Simulation summary

## bare monoclinic-phase HfO₂ (1̄11) substrate, F atom (bonded to C; one of 2 alike) of intact adsorbed CHF3, surface coverage 0.76 nm⁻²
r²SCAN ΔSCF on r²SCAN+rVV10 geometries results
remark: its lab check passed, but had no case like this
F 1s core-level binding energy (CLBE, from the surface's pre-adsorption vacuum level, aligned to one measured peak): 694.19 eV